We ran r2SCAN+rVV10 on EuBeF4 (I41/a) and found that its ρ is 5.40 g/cc, its decomposition energy ΔE_d (compound minus competing phases) is 6 meV per atom and its cohesive energy is 5.51 eV per atom.
When Ba2BC2N2(CN) (Cm) is calculated with DFT-r2SCAN, the ρ is 3.59 g/cc and the decomposition energy ΔE_d (compound minus competing phases) is 359 meV per atom.
When the strontium manganese chromium oxide Sr4Mn2Cr2O11 (I4mm) is calculated with DFT-r2SCAN, the ρ is 5.40 g/cc, the cohesive energy is 5.38 eV per atom and the total DOS at the Fermi energy is 0.17 per eV per atom.
When La2AlO3N (P4/nmm) is calculated with DFT-r2SCAN, the ρ is 6.28 g/cc, the decomposition energy ΔE_d (compound minus competing phases) is 139 meV per atom and the cohesive energy is 6.50 eV per atom.
When seifertite (SiO2) (Pbcn) is calculated with DFT-PBE, the ρ is 4.22 g/cc, the decomposition energy ΔE_d (compound minus competing phases) is 256 meV per atom and the cohesive energy is 6.13 eV per atom. When SiO2 (Pbcn) is measured, the density is 4.3 g/cm³ (seifertite). When SiO2 (amorphous, silica glass) is measured, the cohesive energy is 6.42 eV per atom (mean atomisation enthalpy).
We ran DFT-r2SCAN on Sr2TlIn intermetallic (Fm-3m) and found that its ρ is 6.05 g/cc, its decomposition energy ΔE_d (compound minus competing phases) is 5 meV per atom, its cohesive energy is 2.55 eV per atom and its total DOS at the Fermi energy is 0.14 per eV per atom.
When LaTh2PS4 (Pnma) is calculated with r2SCAN+rVV10, the ρ is 6.68 g/cc and the cohesive energy is 6.27 eV per atom.
When K4As2O7Br2 (C2) is calculated with DFT-r2SCAN, the ρ is 3.00 g/cc, the decomposition energy ΔE_d (compound minus competing phases) is 88 meV per atom and the cohesive energy is 3.67 eV per atom.
When Cs3Fe2O3F3 (Cm) is calculated with r2SCAN+U, the ρ is 3.95 g/cc and the decomposition energy ΔE_d (compound minus competing phases) is 89 meV per atom.
When the rubidium niobium oxide RbNb2O4 (Pmm2) is calculated with DFT-r2SCAN, the ρ is 5.21 g/cc, the decomposition energy ΔE_d (compound minus competing phases) is 13 meV per atom, the cohesive energy is 6.14 eV per atom and the total DOS at the Fermi energy is 0.21 per eV per atom.
We ran r2SCAN+U on LiMnSi2O6 (P21/c) and found that its ρ is 3.46 g/cc and its decomposition energy ΔE_d (compound minus competing phases) is 14 meV per atom.
When CdI2-type CoBr2 is calculated with r2SCAN+rVV10, the ρ is 5.00 g/cc, the decomposition energy ΔE_d (compound minus competing phases) is -182 meV per atom and the cohesive energy is 3.28 eV per atom. In the lab, it shows a density of 4.91 g/cm³ (hexagonal, 298 K) and a cohesive energy of 2.99 eV per atom (heats of formation).